{"compound": "CaSn2Bi2 (10-11) surface", "space_group": "R-3m", "system": "7.7 Å thick layer", "method": "SOGGA", "remark": "doubtful: it includes the strain energy of another functional's geometry", "surface energy [J m⁻²]": 0.72}
{"compound": "BaZrP2 (11-20) surface", "space_group": "R-3m", "system": "3.9 Å thick layer", "method": "DFT-r2SCAN", "surface energy [J m⁻²]": 0.61}
{"compound": "MnRuNiAl (110) surface", "space_group": "F-43m", "system": "8.2 Å thick layer", "method": "MACE-MPA-0 (machine-learned potential)", "surface energy [J m⁻²]": 1.94}
{"compound": "triiron aluminide (Fe3Al)", "space_group": "I4/mmm", "system": "(100) face, 4.0 Å thick layer", "method": "EAM (force field)", "surface energy [J m⁻²]": 1.48}
{"compound": "Mg6PtGa2 (10-10) surface", "space_group": "P-62m", "system": "13.4 Å thick layer", "method": "DFT-PBEsol", "surface energy [J m⁻²]": 0.89}
{"compound": "La2ScGe2 (100) surface", "space_group": "P4/mbm", "system": "14.9 Å thick layer", "method": "HISS+SOC", "remark": "doubtful: it includes the strain energy of another functional's geometry", "surface energy [J m⁻²]": 1.33}
{"compound": "pyrite-type ruthenium disulfide (110) surface", "space_group": "Pa-3", "system": "5.9 Å thick layer", "method": "MACE-MPA-0 (machine-learned potential)", "surface energy [J m⁻²]": 1.65}
{"compound": "MgCu2GeSe4", "space_group": "I-42m", "system": "(100) surface, 5.7 Å film", "method": "DFT-PBEsol", "surface energy [J m⁻²]": 0.43}
{"compound": "La3Ni2Si3 (001) surface", "space_group": "Cmcm", "system": "7.6 Å thick layer", "method": "DFT-HSE06", "remark": "doubtful: it includes the strain energy of another functional's geometry", "surface energy [J m⁻²]": 1.40}
{"compound": "Ba4Zn2In (10-11) surface", "space_group": "R-3m", "system": "14.6 Å thick layer", "method": "DFT-HSE06", "remark": "doubtful: it includes the strain energy of another functional's geometry", "surface energy [J m⁻²]": 0.42}
{"compound": "Ti2Au", "space_group": "I4/mmm", "system": "(001) surface, 11.1 Å film", "method": "r²SCAN+rVV10", "remark": "doubtful: it includes the strain energy of another functional's geometry", "surface energy [J m⁻²]": 3.16}
{"compound": "La2AsSe (001) surface", "space_group": "I4_1/amd", "system": "12.1 Å thick layer", "method": "PET-OMAD-S (machine-learned potential)", "surface energy [J m⁻²]": 0.53}
{"compound": "CaNi2SiAs (100) surface", "space_group": "I4mm", "system": "4.0 Å thick layer", "method": "r²SCAN-L", "remark": "doubtful: it includes the strain energy of another functional's geometry", "surface energy [J m⁻²]": 1.13}
{"compound": "HfTi2N2 (100) surface", "space_group": "Immm", "system": "9.3 Å thick layer", "method": "r²SCAN+D3(BJ)-ATM+SOC", "remark": "doubtful: it includes the strain energy of another functional's geometry", "surface energy [J m⁻²]": 3.23}
{"compound": "Ti3Ge", "space_group": "Cmcm", "system": "(010) surface, 9.1 Å film", "method": "HSE12s", "remark": "doubtful: it includes the strain energy of another functional's geometry", "surface energy [J m⁻²]": 1.92}
{"compound": "NiAs-type niobium monosulfide (10-10) surface", "system": "14.1 Å thick layer", "method": "DFT-PBEsol", "surface energy [J m⁻²]": 1.10}
{"compound": "Ga4AlP4Sb (010) surface", "space_group": "Cm", "system": "5.9 Å thick layer", "method": "DFT-HSE06", "surface energy [J m⁻²]": 0.81}
{"compound": "Zr2Ga (10-10) surface", "space_group": "P6_3/mmc", "system": "12.5 Å thick layer", "method": "DFT (LDA)", "remark": "doubtful: it includes the strain energy of another functional's geometry", "surface energy [J m⁻²]": 2.19}
{"compound": "Sc5CoAg4 (110) surface", "space_group": "P4/mmm", "system": "6.9 Å thick layer", "method": "MACE-MPA-0 (machine-learned potential)", "surface energy [J m⁻²]": 1.11}
{"compound": "V8Ru", "space_group": "I4/mmm", "system": "(110) surface, 12.6 Å film", "method": "r²SCAN+SOC", "surface energy [J m⁻²]": 2.95}
{"compound": "LaSe2", "space_group": "Immm", "system": "(100) surface, 8.6 Å film", "method": "DFT-HSE06", "remark": "doubtful: it includes the strain energy of another functional's geometry", "surface energy [J m⁻²]": 0.61}
{"compound": "Zr3Pt2PdZn3 (10-10) surface", "space_group": "P-62m", "system": "12.4 Å thick layer", "method": "DFT-PBEsol", "surface energy [J m⁻²]": 2.17}
{"compound": "BeCdSe2 (010) surface", "space_group": "Pmc2_1", "system": "7.0 Å thick layer", "method": "DFT-PBEsol", "surface energy [J m⁻²]": 0.41}
{"compound": "VTiSi4", "space_group": "F222", "system": "(110) surface, 8.1 Å film", "method": "DFT-PBEsol", "surface energy [J m⁻²]": 2.61}
{"compound": "Pt4Cu (10-11) surface", "space_group": "R-3m", "system": "9.4 Å thick layer", "method": "DFT-r2SCAN", "surface energy [J m⁻²]": 1.99}
{"compound": "InBiTe", "space_group": "Pnma", "system": "(010) surface, 8.9 Å film", "method": "DFT-PBEsol", "surface energy [J m⁻²]": 0.54}
{"compound": "Sr3Cu2Sn4 (001) surface", "space_group": "C2/m", "system": "9.1 Å thick layer", "method": "BEEF-vdW", "remark": "doubtful: it includes the strain energy of another functional's geometry", "surface energy [J m⁻²]": 0.65}
{"compound": "calcium metavanadate (CaV2O6)", "space_group": "C2/c", "system": "(001) face, 11.1 Å thick layer", "method": "MS-PBEl", "remark": "doubtful: it includes the strain energy of another functional's geometry", "surface energy [J m⁻²]": 0.46}
{"compound": "In3Ga2As4Sb", "space_group": "Cm", "system": "(010) surface, 4.2 Å film", "method": "DFT-r2SCAN", "surface energy [J m⁻²]": 0.46}
{"compound": "Ta2NbVN4", "space_group": "P-6m2", "system": "(11-20) surface, 4.3 Å film", "method": "SevenNet-0 (machine-learned potential)", "surface energy [J m⁻²]": 1.99}
{"compound": "LaTiO3", "space_group": "C2/m", "system": "(001) surface, 11.7 Å film", "method": "AM05", "remark": "doubtful: it includes the strain energy of another functional's geometry", "surface energy [J m⁻²]": 1.58}
{"compound": "HfTa2Nb2 (10-11) surface", "space_group": "R-3m", "system": "11.7 Å thick layer", "method": "r²SCAN+SOC", "remark": "doubtful: it includes the strain energy of another functional's geometry", "surface energy [J m⁻²]": 2.62}